Calculated properties

lone Mo atom adsorbed on H-covered Si(100)-2×1 (two H per dimer, one on each Si atom), including any reaction with the surface by r2SCAN+rVV10 (remark: this method missed its lab check; an atom lies within the surface; it reacts with the surface, and a lower structure may well be missing) -> −E_ads, relative to the free atom (positive for stable adsorption) 2.64 eV
Co_1 on monolayer WSe2, unreacted with the surface by DFT-PBEsol (remark: the same calculation in r2SCAN+rVV10 missed its lab check) -> −E_ads, relative to the free atom (positive for stable adsorption) 2.70 eV
isolated Ti adatom on clean, distorted cubic TaN(100), unreacted with the surface by DFT-PBEsol (remark: the same calculation in r2SCAN+rVV10 missed its lab check; a soft, vacancy-free slab, unlike the real crystal) -> −E_ads, relative to the free atom (positive for stable adsorption) 4.27 eV
isolated Mo atom adsorbed on the clean α-MoO3(010) surface, unreacted with the surface by DFT-PBEsol (remark: the same calculation in r2SCAN+rVV10 missed its lab check) -> −E_ads, relative to the free atom (positive for stable adsorption) 5.84 eV
single Au atom adsorbed on Ru(0001), unreacted with the surface by RPBE (remark: the same calculation in r2SCAN+rVV10 missed its lab check) -> −E_ads, relative to the free atom (positive for stable adsorption) 2.75 eV
a single Mo adatom on monolayer 1T-HfS2, unreacted with the surface by DFT-PBEsol (remark: the same calculation in r2SCAN+rVV10 missed its lab check) -> −E_ads, relative to the free atom (positive for stable adsorption) 4.63 eV
single Ni atom adsorbed on Ti(0001), unreacted with the surface by RPBE (remark: the same calculation in r2SCAN+rVV10 missed its lab check; the slab's magnetism may be an artefact) -> −E_ads, relative to the free atom (positive for stable adsorption) 4.39 eV
single Ni adatom on α-cristobalite SiO2(101) with 4.9 single silanols per nm², unreacted with the surface by DFT-PBEsol (remark: the same calculation in r2SCAN+rVV10 missed its lab check) -> −E_ads, relative to the free atom (positive for stable adsorption) 2.03 eV